DFT results

HSE predicts that SnW2O8 in P2/c has a mean atomic volume of 12.3 Å³ per atom.